Calculated properties

[r²SCAN] InAl₂C (No. 194), (101̄0)-oriented surface, 5.4 Å film: work function = 4.1 eV
[HSE] FeCuSbAsO₆ (No. 146): net magnetic moment = 0.3 μB per atom
[SCAN] NaRuBi2O6 (R3), neutral Ru-on-Bi antisite (site 1 of 2), 30-atom cell, from the pure elements (remark: doubtful: it includes the strain energy of another functional's geometry): formation energy = 1.2 eV
[r²SCAN] LaAg5F8 (I-4m2): theoretical widest gap near the Fermi level = 1.283 eV, theoretical gap between filled and empty levels = 1.283 eV
[mBEEF] RbK2NbO4 (I-42m) (remark: doubtful: it includes the strain energy of another functional's geometry): formation energy = -2.5 eV per atom
[DFT-LDA] BaAg₂SiSe₄ (No. 121): formation energy = -0.8 eV per atom
[r²SCAN] Sr₄RuGaO₈ (No. 65), v_Sr× (site 1 of 2), 28-atom cell (remark: not the ground state): mean outward shift of the defect site's first shell of neighbours = 0.109 Å, largest shift of a host atom = 0.211 Å
[HSE] La2AsSe (P4/mmm): density of states within about 0.4 eV of the Fermi level = 0.301 states/eV per atom